Simulation summary

According to rev-vdW-DF2, SiH<sub>3</sub>SiHSiH<sub>3</sub> on Ni/Si-terminated NiSi(111) at an EtCp precoverage of 1.9 per nm² (1.54 nm² cell) has a net Bader charge of the adsorbate of -0.13 e, an adsorbate-induced work function change of 0.26 eV and a highest harmonic vibrational frequency of the adsorbate of 2143 cm⁻¹.
According to r2SCAN+rVV10, wurtzite-type ZnO with beryllium substituted on 25% of the cation sites ((0001) film at -2% biaxial strain, one quasi-random Zn36Be12O48 cell, uniform polarization reversal through the layered hexagonal structure) (remark: not checked against measurements) has a polarization switching barrier of 292.4 meV per formula unit, an end-point energy difference of the switching path (final minus initial) at fixed dopant arrangement of -3.7 meV per formula unit and a P<sub>s</sub> = ΔP/2 along the c axis of 100.9 μC/cm².